DFT results

Task: estimate the r2SCAN meta-GGA result for interstitial O in zinc-blende GaAs (F-43m) (in the lowest form on its migration path) (remark: this method missed its lab check).
Answer: minimum principal component of the elastic dipole tensor for q = 0 (positive = expansive) 2.4 eV, intermediate eigenvalue of the elastic dipole tensor in charge state 0 (positive for lattice expansion) 2.7 eV and elastic dipole tensor, max. principal value (q = 0, > 0 for expansion) 12.9 eV

Task: estimate the HSE06 hybrid DFT result for the P_Ge-N_Ge complex in diamond-cubic Ge (Fd-3m) (global-minimum configuration found for each charge state).
Answer: minimum principal component of the elastic dipole tensor for q = 0 (positive = expansive) -18.4 eV, intermediate eigenvalue of the elastic dipole tensor in charge state 0 (positive for lattice expansion) -18.4 eV and elastic dipole tensor, max. principal value (q = 0, > 0 for expansion) 4.7 eV

Task: estimate the HSE06 hybrid DFT result for the Pd_Si defect in zinc-blende SiGe (ordered alloy, lowest-energy configuration for each charge state) (remark: not checked against measurements).
Answer: P_min (q = +1, EF at VBM), lowest principal value of the elastic dipole tensor Pij (P > 0 for expansion) -2.7 eV, median eigenvalue of Pij for q = +1 and EF = Ev (positive = lattice expansion) -1.6 eV and maximum eigenvalue of the elastic dipole tensor Pij for q = +1 and EF = E_VBM (positive = expansive) 6.5 eV

Q: What does DD-r2SCAN give for the Si_N defect in beta-Si3N4 (global-minimum configuration found for each charge state) (remark: not checked against measurements)?
A: The P_min (q = +1, EF at VBM), lowest principal value of the elastic dipole tensor Pij (P > 0 for expansion) is 3.7 eV, the median eigenvalue of Pij for q = +1 and EF = Ev (positive = lattice expansion) is 35.5 eV and the maximum eigenvalue of the elastic dipole tensor Pij for q = +1 and EF = E_VBM (positive = expansive) is 35.5 eV.

Task: estimate the DD-r2SCAN result for interstitial Ru in 4H-SiC (P63mc) (in its lowest form at each charge) (remark: not checked against measurements).
Answer: P_min (q = -1, EF at VBM), lowest principal value of the elastic dipole tensor Pij (P > 0 for expansion) 22.8 eV, median eigenvalue of Pij for q = -1 and EF = Ev (positive = lattice expansion) 25.1 eV and maximum eigenvalue of the elastic dipole tensor Pij for q = -1 and EF = E_VBM (positive = expansive) 32.7 eV

Task: estimate the HSE06 hybrid DFT result for Mg on Hf's site next to a vacancy of O in HfO2 (Pca21) (in its lowest form at each charge) (remark: the supercell may bias an open shell's anisotropy; not checked against measurements).
Answer: P_min (q = -1, EF at VBM), lowest principal value of the elastic dipole tensor Pij (P > 0 for expansion) -3.5 eV, median eigenvalue of Pij for q = -1 and EF = Ev (positive = lattice expansion) 1.6 eV and maximum eigenvalue of the elastic dipole tensor Pij for q = -1 and EF = E_VBM (positive = expansive) 4.0 eV

Q: What does r2SCAN meta-GGA give for the Zr_Si defect in c-Si (global-minimum configuration found for each charge state)?
A: The minimum principal component of the elastic dipole tensor for q = 0 (positive = expansive) is -7.4 eV, the intermediate eigenvalue of the elastic dipole tensor in charge state 0 (positive for lattice expansion) is 9.7 eV and the elastic dipole tensor, max. principal value (q = 0, > 0 for expansion) is 9.7 eV.

Task: estimate the r2SCAN meta-GGA result for the Mn_i defect in β-Ga2O3 (C2/m) (ground-state configuration along the migration path) (remark: a rival form or path lies close; the supercell may bias an open shell's anisotropy; not checked against measurements).
Answer: P_min (q = +3, EF at VBM), lowest principal value of the elastic dipole tensor Pij (P > 0 for expansion) 15.1 eV, median eigenvalue of Pij for q = +3 and EF = Ev (positive = lattice expansion) 18.0 eV and maximum eigenvalue of the elastic dipole tensor Pij for q = +3 and EF = E_VBM (positive = expansive) 22.4 eV

Q: What does GGA-PBEsol give for S on O's site next to a vacancy of O in bixbyite In2O3 (Ia-3) (in the lowest form on its migration path) (remark: a rival form or path lies close; not checked against measurements)?
A: The P_min (q = +2, EF at VBM), lowest principal value of the elastic dipole tensor Pij (P > 0 for expansion) is 3.9 eV, the median eigenvalue of Pij for q = +2 and EF = Ev (positive = lattice expansion) is 11.3 eV and the maximum eigenvalue of the elastic dipole tensor Pij for q = +2 and EF = E_VBM (positive = expansive) is 18.9 eV.

Task: estimate the HSE06 hybrid DFT result for C on O's site next to a vacancy of O in alpha-Al2O3 (R-3c) (in its lowest form at each charge) (remark: the supercell may bias an open shell's anisotropy; not checked against measurements).
Answer: P_min (q = +1, EF at VBM), lowest principal value of the elastic dipole tensor Pij (P > 0 for expansion) 7.7 eV, median eigenvalue of Pij for q = +1 and EF = Ev (positive = lattice expansion) 13.1 eV and maximum eigenvalue of the elastic dipole tensor Pij for q = +1 and EF = E_VBM (positive = expansive) 16.4 eV

Task: estimate the r2SCAN meta-GGA result for the Cl_C defect in C (Fd-3m) (global-minimum configuration found for each charge state) (remark: the spin is unsure).
Answer: P_min (q = +1, EF at VBM), lowest principal value of the elastic dipole tensor Pij (P > 0 for expansion) 22.1 eV, median eigenvalue of Pij for q = +1 and EF = Ev (positive = lattice expansion) 37.1 eV and maximum eigenvalue of the elastic dipole tensor Pij for q = +1 and EF = E_VBM (positive = expansive) 37.3 eV

Q: What does DD-r2SCAN give for the N_i-P_N complex in hexagonal GaN (global-minimum configuration found for each charge state) (remark: not checked against measurements)?
A: The P_min (q = +1, EF at VBM), lowest principal value of the elastic dipole tensor Pij (P > 0 for expansion) is 11.2 eV, the median eigenvalue of Pij for q = +1 and EF = Ev (positive = lattice expansion) is 21.6 eV and the maximum eigenvalue of the elastic dipole tensor Pij for q = +1 and EF = E_VBM (positive = expansive) is 37.6 eV.

Q: What does r2SCAN meta-GGA give for Sn on La's site in hexagonal La2O3 (P-3m1) (in its lowest form at each charge) (remark: not checked against measurements)?
A: The P_min (q = +1, EF at VBM), lowest principal value of the elastic dipole tensor Pij (P > 0 for expansion) is -7.2 eV, the median eigenvalue of Pij for q = +1 and EF = Ev (positive = lattice expansion) is -7.2 eV and the maximum eigenvalue of the elastic dipole tensor Pij for q = +1 and EF = E_VBM (positive = expansive) is 2.1 eV.

Q: What does r2SCAN meta-GGA give for the Zr_Al defect in wurtzite AlN (global-minimum configuration found for each charge state) (remark: not checked against measurements)?
A: The minimum principal component of the elastic dipole tensor for q = 0 (positive = expansive) is 7.7 eV, the intermediate eigenvalue of the elastic dipole tensor in charge state 0 (positive for lattice expansion) is 14.0 eV and the elastic dipole tensor, max. principal value (q = 0, > 0 for expansion) is 17.4 eV.

Q: What does DD-r2SCAN give for the V_O-Li_Zn complex in indium gallium zinc oxide InGaZnO4 (P2/m) (cation-ordered structure, lowest-energy configuration for each charge state) (remark: not checked against measurements)?
A: The P_min (q = -1, EF at VBM), lowest principal value of the elastic dipole tensor Pij (P > 0 for expansion) is -5.6 eV, the median eigenvalue of Pij for q = -1 and EF = Ev (positive = lattice expansion) is -5.4 eV and the maximum eigenvalue of the elastic dipole tensor Pij for q = -1 and EF = E_VBM (positive = expansive) is -2.6 eV.

Q: What does r2SCAN meta-GGA give for interstitial Ga in rutile GeO2 (P42/mnm) (in the lowest form on its migration path) (remark: a rival form or path lies close; not checked against measurements)?
A: The P_min (q = +3, EF at VBM), lowest principal value of the elastic dipole tensor Pij (P > 0 for expansion) is 23.9 eV, the median eigenvalue of Pij for q = +3 and EF = Ev (positive = lattice expansion) is 24.0 eV and the maximum eigenvalue of the elastic dipole tensor Pij for q = +3 and EF = E_VBM (positive = expansive) is 42.3 eV.

Q: What does r2SCAN meta-GGA give for the V_O-Mg_Si complex in α-quartz SiO2 (global-minimum configuration found for each charge state) (remark: not checked against measurements)?
A: The P_min (q = -2, EF at VBM), lowest principal value of the elastic dipole tensor Pij (P > 0 for expansion) is -2.4 eV, the median eigenvalue of Pij for q = -2 and EF = Ev (positive = lattice expansion) is 4.0 eV and the maximum eigenvalue of the elastic dipole tensor Pij for q = -2 and EF = E_VBM (positive = expansive) is 6.2 eV.

Task: estimate the DD-r2SCAN result for a vacancy of O next to a vacancy of Y in cubic Y2O3 (Ia-3) (in its lowest form at each charge) (remark: not checked against measurements).
Answer: P_min (q = -1, EF at VBM), lowest principal value of the elastic dipole tensor Pij (P > 0 for expansion) -0.5 eV, median eigenvalue of Pij for q = -1 and EF = Ev (positive = lattice expansion) 10.1 eV and maximum eigenvalue of the elastic dipole tensor Pij for q = -1 and EF = E_VBM (positive = expansive) 11.2 eV

Task: estimate the r2SCAN meta-GGA result for Sn on Ni's site next to a vacancy of Ni in MnP-type NiSi (Pnma) (in the lowest form on its migration path) (remark: a rival form or path lies close; not checked against measurements).
Answer: minimum principal component of the elastic dipole tensor (positive = expansive) 7.6 eV, second-largest principal component of the elastic dipole tensor (positive if the defect expands the lattice) 12.1 eV and largest principal value of the elastic dipole tensor (positive for lattice expansion) 14.9 eV

Q: What does r2SCAN meta-GGA give for the V_Ti-Pt_Ti complex in delta-TiN (ground-state configuration along the migration path) (remark: not checked against measurements)?
A: The minimum principal component of the elastic dipole tensor (positive = expansive) is 7.4 eV, the second-largest principal component of the elastic dipole tensor (positive if the defect expands the lattice) is 10.0 eV and the largest principal value of the elastic dipole tensor (positive for lattice expansion) is 13.0 eV.

Task: estimate the HSE06 hybrid DFT result for a vacancy of Cu next to a vacancy of Cu in Cu2O (Pn-3m) (in its lowest form at each charge) (remark: the supercell may bias an open shell's anisotropy; not checked against measurements).
Answer: minimum principal component of the elastic dipole tensor for q = 0 (positive = expansive) -10.9 eV, intermediate eigenvalue of the elastic dipole tensor in charge state 0 (positive for lattice expansion) -9.3 eV and elastic dipole tensor, max. principal value (q = 0, > 0 for expansion) -8.7 eV

Q: What does r2SCAN meta-GGA give for C on O's site next to a vacancy of O in HfZrO4 (Pc) (an ordered alloy, in its lowest form at each charge) (remark: not checked against measurements)?
A: The minimum principal component of the elastic dipole tensor for q = 0 (positive = expansive) is -5.2 eV, the intermediate eigenvalue of the elastic dipole tensor in charge state 0 (positive for lattice expansion) is 8.6 eV and the elastic dipole tensor, max. principal value (q = 0, > 0 for expansion) is 14.4 eV.

Q: What does GGA-PBEsol give for the B_i defect in anatase (TiO2) (ground-state configuration along the migration path) (remark: not checked against measurements)?
A: The P_min (q = +3, EF at VBM), lowest principal value of the elastic dipole tensor Pij (P > 0 for expansion) is 9.1 eV, the median eigenvalue of Pij for q = +3 and EF = Ev (positive = lattice expansion) is 10.6 eV and the maximum eigenvalue of the elastic dipole tensor Pij for q = +3 and EF = E_VBM (positive = expansive) is 11.0 eV.

Q: What does r2SCAN meta-GGA give for interstitial F in Mo (Im-3m) (in the lowest form on its migration path) (remark: the same calculation in PBEsol missed its lab check)?
A: The minimum principal component of the elastic dipole tensor (positive = expansive) is 20.0 eV, the second-largest principal component of the elastic dipole tensor (positive if the defect expands the lattice) is 20.0 eV and the largest principal value of the elastic dipole tensor (positive for lattice expansion) is 20.4 eV.

Q: What does GGA-PBEsol give for the Co_Al defect in khatyrkite (CuAl2) (remark: not checked against measurements)?
A: The minimum principal component of the elastic dipole tensor (positive = expansive) is -9.4 eV, the second-largest principal component of the elastic dipole tensor (positive if the defect expands the lattice) is -5.0 eV and the largest principal value of the elastic dipole tensor (positive for lattice expansion) is -2.8 eV.

Task: estimate the GGA-PBEsol result for the Ni_Ti defect in C54 TiSi2 (remark: not checked against measurements).
Answer: minimum principal component of the elastic dipole tensor (positive = expansive) -7.0 eV, second-largest principal component of the elastic dipole tensor (positive if the defect expands the lattice) -4.1 eV and largest principal value of the elastic dipole tensor (positive for lattice expansion) -3.3 eV

Q: What does r2SCAN meta-GGA give for the Na_i defect in rutile SnO2 (P4_2/mnm) (ground-state configuration along the migration path) (remark: not checked against measurements)?
A: The P_min (q = +1, EF at VBM), lowest principal value of the elastic dipole tensor Pij (P > 0 for expansion) is 4.1 eV, the median eigenvalue of Pij for q = +1 and EF = Ev (positive = lattice expansion) is 8.4 eV and the maximum eigenvalue of the elastic dipole tensor Pij for q = +1 and EF = E_VBM (positive = expansive) is 15.0 eV.

Task: estimate the GGA-PBEsol result for the V_Ti-Ag_Ti complex in α-Ti (P6_3/mmc) (ground-state configuration along the migration path) (remark: a rival form or path lies close; this method missed its lab check).
Answer: minimum principal component of the elastic dipole tensor (positive = expansive) -6.7 eV, second-largest principal component of the elastic dipole tensor (positive if the defect expands the lattice) -5.7 eV and largest principal value of the elastic dipole tensor (positive for lattice expansion) -3.9 eV

Task: estimate the GGA-PBEsol result for the V_Mg-Ti_Mg complex in periclase (MgO) (ground-state configuration along the migration path) (remark: not checked against measurements).
Answer: minimum principal component of the elastic dipole tensor for q = 0 (positive = expansive) -1.1 eV, intermediate eigenvalue of the elastic dipole tensor in charge state 0 (positive for lattice expansion) 0.5 eV and elastic dipole tensor, max. principal value (q = 0, > 0 for expansion) 1.5 eV

Task: estimate the HSE06 hybrid DFT result for interstitial Ag in wurtzite ZnO (P63mc) (in the lowest form on its migration path) (remark: a rival form or path lies close; not checked against measurements).
Answer: P_min (q = +1, EF at VBM), lowest principal value of the elastic dipole tensor Pij (P > 0 for expansion) 16.6 eV, median eigenvalue of Pij for q = +1 and EF = Ev (positive = lattice expansion) 16.8 eV and maximum eigenvalue of the elastic dipole tensor Pij for q = +1 and EF = E_VBM (positive = expansive) 18.3 eV

Task: estimate the GGA-PBEsol result for the V_Ir-Ta_Ir complex in fcc Ir (Fm-3m) (ground-state configuration along the migration path) (remark: a rival form or path lies close; this method missed its lab check).
Answer: minimum principal component of the elastic dipole tensor (positive = expansive) -8.6 eV, second-largest principal component of the elastic dipole tensor (positive if the defect expands the lattice) -5.0 eV and largest principal value of the elastic dipole tensor (positive for lattice expansion) -4.6 eV

Task: estimate the HSE06 hybrid DFT result for the H_i-V_Si complex in sinoite (Si2N2O) (global-minimum configuration found for each charge state) (remark: the supercell may bias an open shell's anisotropy; not checked against measurements).
Answer: P_min (q = -2, EF at VBM), lowest principal value of the elastic dipole tensor Pij (P > 0 for expansion) 1.0 eV, median eigenvalue of Pij for q = -2 and EF = Ev (positive = lattice expansion) 8.3 eV and maximum eigenvalue of the elastic dipole tensor Pij for q = -2 and EF = E_VBM (positive = expansive) 12.2 eV